First-principles data

WMoN (C2/m) by r2SCAN meta-GGA -> resistivity at 300 K 41.3 μΩ cm